First-principles data

With r2SCAN+rVV10//rev-vdW-DF2, we obtain for the CHC* adlayer on Sc–Si-terminated ScSi(010) (axis lengths c < a < b) (1.16 nm² surface supercell) (remark: not checked against measurements; the surface itself rearranges; at best metastable in rev-vdW-DF2) a mean formation energy per adsorbate (9.5 per nm², against CH4(g) and H2(g)) of 3.99 eV.
With rev-vdW-DF2, we obtain for an adlayer of SiCl on Ru(0001) (1.02 nm² cell) a mean formation energy per adsorbate (10.8 per nm², against SiH4(g), HCl(g) and H2(g)) of -2.20 eV.
Calculations on adsorbed layer of Si atoms on Mo(111) (1.2 nm² surface supercell) with optB88-vdW//rev-vdW-DF2 yield a mean formation energy per adsorbate (0.8 per nm², against SiH4(g) and H2(g)) of -1.71 eV, a mean formation energy per adsorbate (5.8 per nm², against SiH4(g) and H2(g)) of -1.87 eV, a mean formation energy per adsorbate (6.7 per nm², against SiH4(g) and H2(g)) of -1.67 eV, a mean formation energy per adsorbate (8.3 per nm², against SiH4(g) and H2(g)) of -1.40 eV, a mean formation energy per adsorbate (11.6 per nm², against SiH4(g) and H2(g)) of -1.10 eV and a mean formation energy per adsorbate (14.1 per nm², against SiH4(g) and H2(g)) of -0.94 eV.
Calculations on Si-terminated NiSi₂(111) with an adlayer of CN (1.15 nm² surface supercell) with RPBE//rev-vdW-DF2 (remark: not checked against measurements; the surface itself rearranges; lies above a mixture of thinner and denser layers in rev-vdW-DF2; may be far too high, as forms that rebuild the surface were set aside) yield a mean formation energy per adsorbate (11.3 per nm², against CH4(g), NH3(g) and H2(g)) of 3.47 eV and a mean formation energy per adsorbate (14.8 per nm², against CH4(g), NH3(g) and H2(g)) of 3.61 eV.
With optB88-vdW//rev-vdW-DF2, we obtain for an adlayer of RhCp on Rh(111) (1.01 nm² surface supercell) (remark: not checked against measurements) a mean formation energy per adsorbate (1.0 per nm², against Rh(s), CH4(g) and H2(g)) of 5.03 eV, a mean formation energy per adsorbate (2.0 per nm², against Rh(s), CH4(g) and H2(g)) of 5.05 eV, a mean formation energy per adsorbate (3.0 per nm², against Rh(s), CH4(g) and H2(g)) of 5.01 eV and a mean formation energy per adsorbate (4.0 per nm², against Rh(s), CH4(g) and H2(g)) of 5.11 eV.
With r2SCAN+rVV10//rev-vdW-DF2, we obtain for N-covered C54-TiSi₂(111) surface with Si termination (atomic N adlayer) (1.36 nm² surface supercell) (remark: not checked against measurements) a mean formation energy per adsorbate (0.7 per nm², against N2(g)) of -1.25 eV, a mean formation energy per adsorbate (2.2 per nm², against N2(g)) of -1.36 eV and a mean formation energy per adsorbate (4.4 per nm², against N2(g)) of -1.39 eV.
Calculations on a cyclopentadienyl (Cp) adlayer on Pt(111) (1.29 nm² surface supercell) with r2SCAN+rVV10//rev-vdW-DF2 (remark: not checked against measurements; at best metastable in rev-vdW-DF2; a forced packing, past saturation) yield a mean formation energy per adsorbate (3.9 per nm², against CH4(g) and H2(g)) of 5.56 eV.
With rev-vdW-DF2, we obtain for a layer of Cl adatoms on RuSi(110) (CsCl structure, mixed Ru+Si termination) (0.97 nm² surface supercell) (remark: not checked against measurements) a mean formation energy per adsorbate (1.0 per nm², against Cl2(g)) of -1.63 eV, a mean formation energy per adsorbate (3.1 per nm², against Cl2(g)) of -1.66 eV, a mean formation energy per adsorbate (4.1 per nm², against Cl2(g)) of -1.69 eV, a mean formation energy per adsorbate (5.1 per nm², against Cl2(g)) of -1.66 eV, a mean formation energy per adsorbate (6.2 per nm², against Cl2(g)) of -1.65 eV and a mean formation energy per adsorbate (7.2 per nm², against Cl2(g)) of -1.60 eV.